Calculated properties

Within r2SCAN, a Ga atom (neighbours O at 1.82, 1.83 and 1.85 Å; nearest metal Ga at 2.91 Å; 1.92 Å from the defect) with the most spin in its sphere at an O vacancy (charge +1; the missing O was bonded to 2 Ga and 1 Zn; nearest metals Ga at 1.6 Å, Ga at 1.9 Å, Zn at 2.1 Å, Zn at 3.8 Å and Ga at 3.8 Å) in amorphous InGaZnO_x (In/Ga/Zn molar ratio 1/3/2) (remark: not checked against measurements; a learned potential made the glass; this method's Ga and In couplings were 30 to 70% too small in two measured radicals; the isotropic part lacks core polarization; this form is never the stable one in HSE06) is found to have an isotropic ⁶⁹Ga hyperfine coupling of 1118 MHz, a principal ⁶⁹Ga hyperfine value (smallest in size) of 1057 MHz, a principal ⁶⁹Ga hyperfine value (middle in size) of 1062 MHz and a principal ⁶⁹Ga hyperfine value (largest in size) of 1234 MHz.
Within r²SCAN+rVV10//rev-vdW-DF2, V8C7 (No. 212) (remark: not checked against measurements) is found to have a harmonic enthalpy of formation at 298 K of -0.687 eV/atom.
Mg4Ir7As6 (No. 229) (at the r2SCAN equilibrium geometry) was studied in HSE06, where its mean Fermi velocity equals 4.43 ×10⁵ m/s.
Within PBEsol, L12 Al3Sc Σ5 (210)[001] STGB containing Ti substituted for Al (number of solute atoms per unit GB area = 0.89 nm⁻²) (remark: not checked against measurements) is found to have a segregation energy from the same sort of site in bulk Al3Sc (negative if bound) (most stable site) of -0.52 eV.
Within rev-vdW-DF2, Zr-site vacancy in a freestanding monolayer of the 1T polytype of ZrS2 is found to have a most stable charge with Fermi level in mid gap of 0.00 e.
The reaction Si2H6(g) → SiH3* + SiH3* (dissociative adsorption) at the two atoms of one dimer (bare Si and bare Si) on hydrogen-covered Si(001)-(2×1) surface, apart from the reaction site, with one germanium atom directly underneath that site (surface cell area 2.36 nm²) was studied in r²SCAN+rVV10, where its length of the new Si-Si bond in the product (shorter of two) equals 2.34 Å and its length of the new Si-Si bond in the product (longer of two) equals 2.34 Å.
Within detailed balance with unit sticking on RPBE//rev-vdW-DF2, RuO2 on Ru/Si-terminated RuSi(110) (CsCl prototype) (remark: the same calculation in rev-vdW-DF2 missed its lab check on binding energies; the surface itself rearranges) is found to have a log10 of the desorption rate constant in s⁻¹ (200 °C) of -19.3, a log10 of the desorption rate constant in s⁻¹ (300 °C) of -12.8 and a log10 of the desorption rate constant in s⁻¹ (400 °C) of -8.2.
Within r²SCAN+rVV10, the etch step (*Si)3SiCl + HCl(g) → (*Si)2SiCl2 + *SiH (HCl breaking the Si-Si back bond) on Si(111) with one Cl on each top Si atom (surface unit cell of 1.15 nm²) (remark: other bonds change too) is found to have a zero-point correction to the activation barrier (from the adsorbed state) of -0.04 eV, a zero-point correction to the transition-state energy (relative to the separated reactants) of -0.02 eV and a zero-point correction to the reaction energy (from the separated reactants to the product) of 0.07 eV.
Within r2SCAN, an O atom (bonded to 2 Ga and 1 Zn; 3.63 Å from the defect) at interstitial H (charge -1; as a hydroxyl; nearest metals In at 2.6 Å, In at 2.6 Å, Ga at 2.6 Å, In at 3.0 Å and In at 3.1 Å) in amorphous InGaZnO_x (In/Ga/Zn molar ratio 2/1/1) (remark: not checked against measurements; a learned potential made the glass; it may ionize in a larger cell; metals trap two of the electrons, and in HSE06 such forms are almost never as stable as charge +1; includes a lasting rearrangement of the glass; without the cell's charged background, about 0.2 eV higher per unit of positive charge; with the core hole its sign may differ) is found to have an initial-state O 1s binding-energy shift (relative to its element's mean in the defect-free film) of -0.01 eV and an initial-state O 1s binding-energy shift (relative to the same atom without the defect) of -0.09 eV.
gaseous HfS2⁺ (doublet, cation of: hafnium disulfide) was studied in ωB97X-D3(BJ), where its Hf-S distance (center to ligand) equals 2.196 Å and its S-Hf-S angle equals 89 degrees.
Within r2SCAN, an interstitial Co impurity in carbon-doped silicon oxide (SiCOH) with 2 CH3 per 3 Si (charge state q = -1, electron chemical potential at midgap, average over the cells' most stable sites) (remark: not checked against measurements; the glass is a bond-switching model) is found to have a solution energy (against bulk Co) of 5.05 eV and a solution energy (against a free Co atom) of 0.42 eV.
Ga-doped SiGe (F-43m, 2.2×10²⁰ cm⁻³, 0.926% of Si sites substituted) (non-SOC calculation, ordered alloy host at its undoped r2SCAN lattice constants, periodic neutral impurity array) was studied in LAK on r²SCAN geometries (remark: not checked against measurements), where its shift of the valence band edge on doping (aligned at the host's cores) equals 0.049 eV, its spectral weight kept by the valence band edge equals 96 %, its share of the valence band edge on Ga equals 1.7 %, its shift of the conduction band edge on doping (aligned at the host's cores) equals 0.018 eV, its spectral weight kept by the conduction band edge equals 99 % and its share of the conduction band edge on Ga equals 0.3 %.
Within PBEsol (partly with r²SCAN force constants) + T-matrix and Boltzmann transport, substitutional Hf on the Al site in aluminum nitride (AlN) (direction-averaged, q = +1, n_def = 1e20 cm⁻³, carrier-phonon scattering not included) (remark: the same calculation in r2SCAN missed its lab check on dopants that give free carriers; the defect's scattering is probably a little low) is found to have a lattice thermal conductivity at 300 K (free paths limited by boundaries to 20 nm) of 27.9 W/(m K), a lattice thermal conductivity at 300 K (free paths limited by boundaries to 100 nm) of 55.3 W/(m K) and a lattice thermal conductivity at 300 K (free paths limited by boundaries to 1000 nm) of 78.6 W/(m K).
C in place of one N atom in the top plane of the N-terminated ε-TaN(10-11) surface was studied in r²SCAN+rVV10 on rescaled rev-vdW-DF2 geometries (remark: the same calculation in rev-vdW-DF2 missed its lab check on pure metals; reference state: run without spin, though it may be magnetic), where its segregation energy (from the like site 4.8 Å deep, negative if this site is favored) equals 0.89 eV.
gaseous HfF4(NMe3)⁻ (doublet, anion of: tetrafluoro(trimethylamine)hafnium) was studied in ωB97X-D3(BJ) (remark: the ion is at best metastable), where its zero-point energy equals 3.553 eV.
one Cl atom replacing one O atom in amorphous Ga-Zn oxide (Ga:Zn atomic ratio 1:2) (where the host O had bonds of 1.89 Å to Ga and 1.96, 2.01 and 2.02 Å to Zn, Fermi level at the bottom of the conduction band, with respect to 1/2 Cl2 and 1/2 O2) was studied in HISS (remark: a learned potential made the glass; not checked against measurements; one site in one model; the ion has left its site, so it's more like an interstitial near a neutral vacancy; includes a lasting rearrangement of the glass), where its formation energy (charge -1) equals 2.44 eV.